Simulation summary

ordered In₀.₄Al₀.₆As [Cm], neutral As vacancy (next to 4 Al), 30-atom cell, from the pure elements | DFT-PBEsol | ΔE_f 3.94 eV
face-centered tetragonal In | DFT-PBEsol | density of states within about 0.2 eV of the Fermi energy 0.459 states/eV per atom | average Fermi velocity 14.37 10⁵ m/s
hexagonal close-packed Pd, (10-10) slab, 4.7 Å film | DFT-r2SCAN | density of states within about 0.2 eV of the Fermi energy 1.660 states/eV per atom
ordered AlP₀.₂As₀.₈ [R3m], (11-20) slab, 8.0 Å film | DFT-PBEsol | E_vac − E_CBM 4.18 eV
ilmenite NiTiO₃ [R-3], (0001) slab, 9.2 Å film | PBEsol+U (remark: doubtful: it includes the strain energy of another functional's geometry) | surface formation energy 1.50 J/m^2
CaHfNi2C2 [P-4m2], neutral Ca vacancy, 24-atom cell, from the pure elements | DFT-PBE (remark: doubtful: it includes the strain energy of another functional's geometry) | ΔE_f 3.55 eV
Mg3Pt2Al [Fd-3m], Au substituting for Pt, 1 in 8 | DFT-PBEsol | density of states within about 0.4 eV of the Fermi energy 0.364 states/eV per atom
Mo4Se5S3 [Cm], sheet, 2 layers | DFT (LDA) (remark: doubtful) | valence band maximum below the vacuum level 5.31 eV
ZrAg [R-3m], neutral Zr vacancy, 32-atom cell, Zr-rich | DFT-PBEsol | ΔE_f 1.67 eV
Pb3ZrTi2O9 [Pm], neutral Pb vacancy (6-fold site), 30-atom cell | DFT-PBEsol | calculated widest gap in the density of states around E_F 1.175 eV | calculated energy gap between occupied and unoccupied states 0.865 eV
Hf₅ZrN₆ [C2/m], Se atom occupying a N lattice site (next to 5 Hf and 1 Zr), 16.7% Se | DFT-PBEsol | lattice constant a 17.28 Å | lattice parameter b 3.236 Å | lattice constant c 5.751 Å | mean distance between the dopant and its 6 nearest neighbours 2.575 Å | ΔV/V (per-atom volumes) 11.04 %
Sn3Ge2 [P4/mbm], (100) surface, 8.0 Å film | DFT-PBE | E_vac − E_F 4.14 eV
Tl₂O [R-3m] | r2SCAN+rVV10 | hole conductivity effective mass (directional harmonic mean) 0.203 m_e
ordered ZnSe₀.₅Te₀.₂₅S₀.₂₅ [I-42m], (100) slab, 14.2 Å film | r2SCAN+rVV10 | surface formation energy 1.04 J/m^2
Ge6SiC [P3m1], (11-20) surface, 5.7 Å film | DFT-r2SCAN | density of states within about 0.2 eV of the Fermi energy 0.344 states/eV per atom
ordered Cd₀.₅Zn₀.₅S₀.₂₅Se₀.₇₅ [Pm] | MACE-MPA-0 (machine-learned potential) | isotropic shear modulus μ (Hill approximation) 18.80 GPa | polycrystalline Young's modulus (Hill) 50.05 GPa | max. Γ phonon freq. (computed cell) 269.5 cm^-1 | Poisson's ratio (Hill) 0.331 | longitudinal wave velocity of the polycrystalline aggregate 3.861 km/s | polycrystalline shear wave velocity 1.939 km/s
ordered ZrAs₁.₅P₀.₅ [Pm], neutral P vacancy (7-fold site), 24-atom cell, from the pure elements | PET-OMat-S (machine-learned potential) | ΔE_f 2.27 eV
ordered HfZrTa₀.₅Nb₀.₅N₃ [Amm2] | DFT-r2SCAN | density of states within about 0.4 eV of the Fermi energy 0.318 states/eV per atom | mixing energy relative to HfZrNbN₃ and HfZrTaN₃ in the I4mm structure -1.527 meV/atom
PtCoOSe [R3m], (11-20) slab, 4.6 Å film | DFT-PBEsol | surface formation energy 0.87 J/m^2
SnSi₂CGe₂ [P3m1] | DFT-PBEsol | stiffness matrix element C44 49.73 GPa | Poisson's ratio (Hill) 0.239 | Vickers hardness (empirical model) 8.600 GPa | longitudinal wave velocity of the polycrystalline aggregate 5.929 km/s | polycrystalline shear wave velocity 3.473 km/s | Debye characteristic temperature from elastic data 426.1 K
SiO2 [Fddd], neutral Si vacancy, 36-atom cell | DFT-PBEsol | net spin magnetization integrated over the cell 4 μ_B
HfZrO4 [I41/a], Ta substituting for Hf, 1 in 4 | DFT-PBE | net spin magnetization integrated over the cell 0.956 μ_B | maximum spin magnetic moment on a single atom 0.617 μ_B
V₂CAs [P6₃/mmc] | SevenNet-0 (machine-learned potential) | ΔH_f -0.58 eV/atom
ordered Ge₁.₅Si₁.₅N₄ [Imm2], Al atom occupying a Ge lattice site (4-fold site), 1 in 6 | DFT-r2SCAN | lattice constant a 5.646 Å | lattice parameter b 5.636 Å | lattice constant c 7.998 Å | mean distance between the dopant and its 4 nearest neighbours 1.871 Å | ΔV/V (per-atom volumes) 0.193 %
NiPt₃Ge₂Si₂ [Pm] | DFT-PBE | ρ_calc 11.41 g/cc | ⟨d_NN⟩ 2.411 Å | lattice constant a 5.631 Å | lattice parameter b 3.609 Å | lattice constant c 6.053 Å | lattice parameter β (conventional cell) 90.12 degrees
ThOSe [P4/nmm], S atom occupying a Se lattice site, 1 in 8 | DFT-r2SCAN | lattice constant a 4.030 Å | lattice constant c 7.043 Å | mean distance between the dopant and its 13 nearest neighbours 3.241 Å | ΔV/V (per-atom volumes) -0.817 %
α-GeS, freestanding sheet, 2 layers | GLLB-SC | hole conductivity effective mass (directional harmonic mean) 0.446 m_e
ordered In₀.₅Ga₀.₅N [R3m], Ge atom occupying a Ga lattice site, 1 in 7 | MACE-MPA-0+D3(BJ) (machine-learned potential) | ΔE_sub 0.69 eV
CoTe₂ [Pnnm] | DFT-PBEsol | density of states within about 0.2 eV of the Fermi energy 0.855 states/eV per atom
NbWS₄ [Pm], freestanding sheet, 2 layers | PBE+D3(BJ) | density of states within about 0.2 eV of the Fermi energy 0.480 states/eV per atom
GaAlInN3 [P3m1] | DFT-PBE | calculated widest gap in the density of states around E_F 1.478 eV | calculated energy gap between occupied and unoccupied states 1.478 eV
TaMoS₄ [Pm] | PBE+D3(BJ) | mean interlayer distance 5.874 Å